Computed values

compound	space group	case	method	remark	EA [eV]
KYO2	P63/mmc	(11-20) surface, 6.9 Å film	r²SCAN+D3(BJ)	-	0.81
monoclinic O₆PbSnSr₂ (010) surface	P2₁/c	film thickness 5.9 Å	r2SCAN	-	3.77
orthorhombic ordered Mg₀.₄Cd₀.₆Te (100) surface	Imm2	film thickness 9.2 Å	HSE06	-	3.39
hexagonal AmCl₃ (0001) surface	P6₃/m	film thickness 4.1 Å	HSE03	doubtful	5.46
Ba4Bi2O	I4mm	(100) surface, 5.2 Å film	PBEsol+D3(BJ)	-	0.31
Pb4SnSSe4	R3m	(11-20) surface, 8.5 Å film	r2SCAN	-	3.33
rhombohedral HKS (112̄0) surface	R3m	film thickness 4.9 Å	r²SCAN+rVV10	-	1.49
rhombohedral HfS₂	R3̄m	2D sheet, 2 layers thick	r²SCAN+rVV10	-	5.19